Simulation summary

Compound, Space group, System, Functional, Ionization potential [eV]
Rb2CdO2, Pbcn, "(001) surface, 9.4 Å film", HSE06, 3.9
Ga2InP2Sb (0 1 0) surface, Cm, 4.1 Å thick layer, PBEsol, 5.3
CsCaMnCl6, C2, "(100) surface, 13.8 Å film", HSE12, 8.2
VCs3O2S2 (1 0 0) surface, Imm2, 16.3 Å thick layer, r2SCAN, 4.1
AgYCaS3 (1 0 0) surface, P2_1/m, 14.6 Å thick layer, PBEsol, 5.5
ordered AlP0.4Sb0.6 (1 0 0) surface, Imm2, 8.3 Å thick layer, HSE06, 5.6
ordered Sb2S1.5Te1.5, P2/m, "nanosheet, layer count 3", LDA, 5.1
LaLi3As2 (10-10) surface, P-3m1, 11.2 Å thick layer, PBEsol, 3.9